Simulation summary

* trigonal Ta$_{2}$C (tantalum hemicarbide) [P$\bar{3}$m1], In solute, Δμ$_{i}$ ≤ 0 and vacancy E$_{f}$ ≥ 0 as the only bounds on the rich limits, no limits from other compounds: optB86b-vdW on r2SCAN geometries (remark: not checked against measurements) activation energy for interstitial diffusion at equilibrium under Ta-rich conditions, referenced to the most stable site 8.30 eV, activation energy for interstitial diffusion at equilibrium under C-rich conditions, referenced to the most stable site 9.30 eV
* AlN (aluminum nitride), (Li$_{\mathrm{Al}}$ + Be$_{\mathrm{Al}}$) complex, energetically preferred configuration in each charge state: HSE06 (remark: the spin is unsure; not checked against measurements) (0/-1) charge transition level above the VBM at -1.5% hydrostatic volume change 0.916 eV, (0/-1) charge transition level above the VBM at +1.5% hydrostatic volume change 0.932 eV, ε(0/-1) − E$_{VBM}$ at -2% biaxial (001) strain 1.168 eV, ε(0/-1) − E$_{VBM}$ at +2% biaxial (001) strain 0.704 eV, Fermi level above E$_{V}$ at which the stable charge state changes between 0 and -1, for the lowest-energy defect orientation at -1% strain under uniaxial stress along [100] 0.970 eV, Fermi level above E$_{V}$ at which the stable charge state changes between 0 and -1, for the lowest-energy defect orientation at +1% strain under uniaxial stress along [100] 0.877 eV
* Ba-substituted BaZrO$_{3}$ perovskite (1 Ba replacing Zr, 1 O vacancy, 8-f.u. cell), minimum-energy configuration among those sampled, fully optimized, P1 symmetry, a ≤ b ≤ c in pseudocubic notation, monodomain, clamped-cell response at 0 K: LDA (remark: not checked against measurements; the cell is polar, so this may be a frozen ferroelectric's response) effective dielectric constant along the c axis over a ±1 MV/cm field range 42.9, field-induced polarization at 1 MV/cm along c (stiffer field polarity) 3.51 μC/cm², energy storage density at 1 MV/cm in the stiffer direction along the c axis 1.75 J/cm³, field-induced polarization at 1 MV/cm along c (softer field polarity) 3.92 μC/cm², electrostatic energy density stored under a field of 1 MV/cm applied in the softer sense of the c axis 2.03 J/cm³
* gas-phase dissociative ionization e⁻ + As(SMe)3 → As(SMe)2 + SMe⁺ (rearranged) + 2 e⁻: CCSD(T)//ωB97X-D3(BJ) (remark: not checked against measurements) 0 K thermochemical threshold energy 10.34 eV